Mg diffusion in bulk Al; PBEsol (remark: the same calculation in r2SCAN missed its lab check); sum of migration energy and any defect formation energy 1.33 eV
the gas-phase silylation GeH4 + Si2Cl6 → GeH3SiCl3 + SiHCl3; PW6B95-D3(BJ)//ωB97X-D3(BJ) (remark: not checked against measurements); H(products) − H(reactants) at 298 K -16.0 kJ mol⁻¹
Ru (#194), atomic S_ads on the (0001) face, unreconstructed, with the B step (close-packed, with a triangular microfacet), on the vicinal (01-19) surface with terraces 10.5 Å wide on average, between A and B steps in turn, one S per 8.1 Å of step, with S in the terrace's middle, in an hcp hollow, bonded to 3 Ru of the terrace; PBEsol; height relative to the unrelaxed terrace 1.60 Å; nearest S–Ru separation 2.28 Å
amorphous Ru60Al15C25, melt-quenched, atoms at rest; LDA + Kubo-Greenwood on PBEsol geometries (remark: the same calculation in r2SCAN missed its lab check on glasses; some light atoms bonded to each other; not fully relaxed; a learned potential made the glass); residual resistivity 166 uOhm cm
additional Cl atom in a-Ta<sub>4</sub>N<sub>5</sub>, in one cell, at the highest saddle of the easiest endless path, with nearby atoms Ta 2.36, N 2.38, N 2.43, N 2.52, N 2.52, Ta 2.58, Ta 2.63, Ta 2.99 Å away, without zero-point energy; RPBE on rescaled r2SCAN geometries (remark: not checked against measurements; a most stable site has a host atom moved to another place, and a lower one may have been missed; for H in metallic glasses such barriers are mostly above the measured ones; a learned potential made the glass); activation energy of the diffusion coefficient 4.11 eV
hafnon (HfSiO<sub>4</sub>), boron-for-silicon substitution complexed with a fluorine-for-oxygen substitution, charge -1, spin 1/2, about Cs symmetry; r2SCAN on HSE06 geometries (remark: this charge is never the stable one); total boron spin population 0.40 electrons; total fluorine spin population 0.00 electrons; total hafnium spin population 0.12 electrons; total oxygen spin population 0.33 electrons; total silicon spin population 0.15 electrons
Zn<sub>4</sub>SeS<sub>3</sub> (#215), platinum at an interstitial site, an ordered alloy; DD-RSH-CAM (remark: a lower state may be missing; this method missed its lab check); highest thermodynamically stable charge state 2 e; minimum stable charge state 0.00 e
F-terminated Si(100)-(2×1) (one F per dimer atom), one impact of a neutral 15 eV Ar atom, incident along the normal, aimed at a point 0.1 Å from the middle of the widest gap between the top atoms, on a line that passes 1.89 Å from Si 1.2 Å below the top and 0.15 Å from Si 2.5 Å below the top, slab at 0 K, depths below the host's highest atom, negative above it; r2SCAN molecular dynamics (remark: one trajectory, not a mean); projectile KE after 49.1 fs 6.96 eV; projectile KE after 53.9 fs 4.23 eV; projectile KE after 155.6 fs 0.05 eV; projectile KE after 281.6 fs 0.24 eV; projectile KE after 386.6 fs 0.92 eV; projectile KE after 476.6 fs 0.89 eV
the reaction Rh(EtCp)(cod)* + O* → Rh(cod)* + cyclo[C(CH2CH3)(O)CHCHCHCH]* on Rh(111) precovered with 7.6 O per nm², 1.57 nm² cell, cod: 1,5-cyclooctadiene; rev-vdW-DF2 (remark: this method missed its lab check on clean surfaces' barriers; includes a transfer of charge that depends on the cell, and is probably overstated; the layer has a lower arrangement that the search missed; the barrier may be too high, as the path starts above the reactants' lowest state; the layer rearranges into a higher form than its reference, and a lower one may exist; the search may have missed a lower arrangement of the layer; the barrier may be too low, as DFT didn't follow the whole path; a lower path may have been missed; DFT didn't follow the whole path); reaction barrier referenced to the separately adsorbed reactants 2.13 eV
amorphous GaF3, ligand transfer F* + TiCl4 → Cl* + TiFCl3, which hands Cl to a top Ga atom (originally bonded to 5 F), 1.39 nm² cell; rev-vdW-DF2//r2SCAN+rVV10 (remark: r2SCAN+rVV10 missed its lab check on barriers; a higher saddle may lie on the way; a lower path may exist; one site of one small amorphous model; the barrier may be largely the molecule's release from another site; the saddle may be that of another motion); apparent activation barrier relative to the separated reactants -0.89 eV; reverse barrier from the adsorbed products 0.05 eV
C (Fd-3m), Be on C's site next to O on C's site, charge 0, atom: C with 3 C at 1.51 to 1.52 Å and 1 Be at 1.63 Å, 1.6 Å from the defect; r2SCAN ΔSCF (remark: such values missed their lab check; one k-point can split like atoms by about 0.3 eV); ΔBE(C 1s) vs. defect-free bulk -2.56 eV; initial-state component of the carbon 1s XPS chemical shift, referenced to the defect-free host -2.69 eV; final-state contribution to the C 1s core-level shift relative to the perfect crystal 0.13 eV
a-Al<sub>2</sub>O<sub>3</sub> (7.2 F/nm²), Si atom (bonded to 2 H and 2 I) of intact adsorbed SiH2I2, coverage 0.90 per nm²; PBEsol ΔSCF on r2SCAN+rVV10 geometries (remark: its lab check passed, but had no case like this; one small patch, and a learned potential made the glass; the surface is metastable, as it has a lower form); Si 2p3/2 core ionization energy (relative to the vacuum level of the surface with no adsorbate, calibrated using one experimental peak) 108.01 eV
NH<sub>3</sub>-assisted Ge-Si hydrolysis step in aqueous etching of SiGe (modeled by the GeH<sub>2</sub>(SiH<sub>3</sub>)-SiH<sub>3</sub> cluster), 3 further explicit waters, etchant at 1 mol/L, direct path with no adduct; r2SCAN-D4/SMD//B3LYP-D4 (remark: this method missed its lab check; ωB97M-V's barriers for Ge and SiGe are far above those from measured etch rates); log₁₀(k<sub>TST</sub>/s⁻¹) per bond (25 °C, [etchant] = 1 M) -13.8
Ir(111), with a quarter layer of O in fcc hollows (2×2), band of the C-C stretch of CH bonded to two C and Ir (mixed with the bend of CH bonded to two C and Ir; the higher in wavenumber of 2 such; one mode per cell) at the reacting site after the step RuCp2 → Ru(C5H5)* + C5H5*, 1.0 nm² cell; PBEsol (remark: not checked against measurements; the product may have lower forms); IR intensity per cell with the field normal to the surface 0.0 km/mol
gas-phase ion-pair formation e⁻ + PMe2(OSiMe3) → PMe2⁺ + OSiMe3⁻ + e⁻; CCSD(T)//ωB97X-D3(BJ) (remark: not checked against measurements); minimum energy thermochemically required for the reaction at 0 K 9.26 eV
amorphous GaZnO_x (Ga/Zn = 5/1), O atom (bonded to 3 Ga; to 2 Ga and 1 Zn without the defect; 2.29 Å from the defect) at an O vacancy holding two H (charge +2; as one H on metal and a hydroxyl; the missing O was bonded to 3 Ga; nearest metals Ga at 1.9 Å, Ga at 2.0 Å, Ga at 2.1 Å, Zn at 3.0 Å and Ga at 3.1 Å); r²SCAN (remark: not checked against measurements; a learned potential made the glass; without the cell's charged background, about 0.2 eV higher per unit of positive charge; with the core hole its sign may differ); O 1s binding energy shift in the initial-state approximation, relative to the O mean in the pristine film 0.67 eV; initial-state contribution to the O 1s binding energy shift, referenced to the same atom with no defect present 0.94 eV